Simulation summary

[r2SCAN with spin-orbit coupling] Hg3(BF4)2S2 [#82]: E_inv (r2SCAN, negative for inverted bands) = 0.90 eV